Calculated properties

Crystal; Space group; System; Theory; Remark; Surface energy γ [J m⁻²]; experiment
TiO2(B); -; (100) facet, 5.9 Å film; vdW-DF-cx; -; 0.63; TiO2 (rutile, P42/mnm): mean surface energy = 2.2 J/m² (surface enthalpy)
PbCdSeTe(11-20) surface; R3m; 6.4 Å film; r2SCAN+rVV10; doubtful: it includes the strain energy of another functional's geometry; 0.41; -
petříčekite (CuSe2); -; (110) facet, 7.9 Å film; PBE+D3(BJ); doubtful: it includes the strain energy of another functional's geometry; 0.82; -
LiNbO3 (lithium niobium oxide); C2/c; (001) facet, 14.7 Å film; r2SCAN meta-GGA; -; 2.31; -
Au-Cu-Sn compound AuCuSn2; P-3m1; (11-20) facet, 6.3 Å film; SevenNet-0 (machine-learned potential); -; 0.49; -
wurtzite GaSb(10-10) surface; -; 11.2 Å film; LAK; doubtful: it includes the strain energy of another functional's geometry; 0.46; -
Sc-V-Al compound ScVAl2; Pmmm; (110) facet, 9.1 Å film; GGA-PBE; doubtful: it includes the strain energy of another functional's geometry; 1.40; -
GaAs (gallium arsenide); -; (110) facet, 14.1 Å film; GGA-PBEsol; -; 0.69; surface energy = 0.76 J/m² (single crystal, (110) face, double cantilever beam)